Computed values

Formula & Space group & System & Theory & Remark & Result & observed \\
\hline
AuSb2Xe2F12 & P-1, no. 2 & - & r2SCAN+rVV10 & - & maximum local magnetic moment 0.50 Bohr magnetons; spontaneous magnetization 0.00 T; ferromagnetic stabilization energy relative to the lowest competing magnetic order -1 meV per magnetic atom & - \\
BaCaSn2Ge2 & P-3m1, no. 164 & - & r2SCAN & - & bulk modulus B_0 45 GPa & - \\
Ti2GeO3 & C2/m, no. 12 & - & r2SCAN+U & - & formation enthalpy -2.53 eV per atom & - \\
CsGe & P-43n & - & HSE06 & - & calculated minimum direct band gap 1.95 eV & - \\
GdS2 (gadolinium disulfide) & P21/c, no. 14 & - & r2SCAN & - & mass density 5.91 g cm⁻³; energy above the convex hull of competing phases 5 meV atom⁻¹; cohesive energy 5.29 eV per atom & GdS2 (phase not stated): density 5.9 g/cm³ (pycnometry) \\
IrWO5 & P-1, no. 2 & - & r2SCAN+rVV10 & - & atomic volume 11.1 Å3/atom & - \\
alpha-germanium(II) selenide & Pnma, no. 62 & - & r2SCAN+rVV10 & - & net magnetization 0.00 μB/atom & - \\
Cd2Cr4TeS7 (11-20) & R3m, no. 160 & - & r2SCAN & - & E_surf 1.03 J/m^2 & - \\
MgPdSb2 & P63mc, no. 186 & no spin & r2SCAN+rVV10 & - & mass density 6.79 g cm⁻³; cohesive energy 3.27 eV per atom; electronic DOS g(E_F) 0.492 per eV per atom & - \\
CaGaAlSe4 & P4/nbm & - & r2SCAN+rVV10 & - & net magnetization 0.00 μB/atom & - \\
Y3Ni2Al3O12 & R-3, no. 148 & - & r2SCAN & - & bulk modulus B_0 177 GPa & - \\
CuSc3O5 & P63/mmc & - & r2SCAN & - & atomic volume 12.6 Å3/atom & - \\
ZrWTe4 & C2/m, no. 12 & no spin & r2SCAN+rVV10 & - & formation enthalpy -0.52 eV per atom & - \\
Rh4O3 & P42/nmc, no. 137 & - & r2SCAN & - & atomic volume 11.9 Å3/atom & - \\
AgHg6InSi4O4F24 & P1 & (120) surface & r2SCAN & may be polar & E_surf 0.42 J/m^2 & - \\
LaAl3O6 & C2/c & - & r2SCAN+rVV10 & - & mass density 4.64 g cm⁻³; cohesive energy 6.72 eV per atom & - \\